Simulation summary

r2SCAN gives Ni hopping between interstitial positions in ZrN (space group Fm-3m, cubic) (remark: not checked against measurements) an E_m (3D) of 0.45 eV and a formation energy of the highest transition state for Ni migration, referenced to bulk Ni of 6.27 eV.
HSE06 gives an N atom (bonded to 2 Si at 1.60 to 1.62 Å with an angle of 144°; 2.8 Å from the defect's centre; 3.5 Å into the amorphous Si3N4 from the interface at the Ga face (0001) of GaN) at an N vacancy (charge -1; 5.1 Å into the amorphous Si3N4 from the interface at the Ga face (0001) of GaN) in a stack of Si3N4 on the polar planes of GaN (remark: one small model of the interface; includes a wider rearrangement of the stack) a ground-state IAO charge of N of -1.19 e.
r2SCAN+rVV10 gives the reaction Si-H + H2O → Si-OH + H2 of one molecule with one Si-H bond in a-Si:H (10% H, H12Si108 cell) (at one 1.5 Å bond picked for a low transition state, with the attacked Si bonded to H at 1.50, Si at 2.32, Si at 2.37 and Si at 2.38 Å, and the leaving H to 1 Si) (remark: a learned potential made the glass; some cells of the glass have a lower form) a vibrational zero-point term in the reaction energy (starting from the free molecule and the gas-free glass, ending with the by-product as free gas) of -0.15 eV.
HSE06 predicts that an As-on-N substitution in wurtzite GaN (charge +1, spin 1/2, about C1 symmetry, nucleus: N with 4 Ga at 1.91 to 1.97 Å, 3.23 Å from the atom with the most spin) has a p-projected spin magnetization within the atom's PAW sphere of 0.073 electrons.
harmonic transition-state theory on r2SCAN+rVV10//rev-vdW-DF2 predicts that the reaction CH3C* → CH3* + C* on Si-terminated PtSi(011) (axes b < a < c) (remark: the same calculation in rev-vdW-DF2 missed its lab check on barriers; the surface itself rearranges) has a lg(k_fwd/s⁻¹) at 200 °C of -15.5, a lg(k_fwd/s⁻¹) at 300 °C of -10.4 and a lg(k_fwd/s⁻¹) at 400 °C of -6.8.
harmonic transition-state theory on r2SCAN+rVV10//rev-vdW-DF2 gives the reaction Ru(cymene)(tmm)* → Ru(cymene)* + tmm* on Ru(0001) precovered with 10.1 H per nm² (1.59 nm² cell, cymene: p-cymene, tmm: trimethylenemethane) (remark: the same calculation in rev-vdW-DF2 missed its lab check on clean surfaces' barriers; the search may have missed a lower arrangement of the layer; the path may rise further; only an estimate, as no saddle converged; may be too fast, as any rise to the separated fragments isn't counted) a lg(k_fwd/s⁻¹) at 200 °C of 11.1, a lg(k_fwd/s⁻¹) at 300 °C of 11.4 and a lg(k_fwd/s⁻¹) at 400 °C of 11.6.
r2SCAN + a Boltzmann size-effect model predicts that SrNi2Ge (space group P63/mmc, hexagonal) ((0001) top surface, current along [11-20], single crystal with fully diffuse surfaces) (remark: not checked against measurements; its bulk resistivity comes from a calculation that missed its lab check) has an electrical resistivity at T = 295 K for a square cross-section interconnect line with 5 nm width of 19.1 uOhm cm, an electrical resistivity at T = 295 K for a square cross-section interconnect line with 10 nm width of 13.3 uOhm cm and an electrical resistivity at T = 295 K for a square cross-section interconnect line with 20 nm width of 10.4 uOhm cm.
ωB97M-V//ωB97X-D3(BJ) predicts that the gas-phase dissociative electron attachment e⁻ + MoOCl(NEt2) → MoOCl + NEt2⁻ (remark: not checked against measurements; a ground state's spin is unsure) has a thermochemical onset at 0 K of 2.67 eV.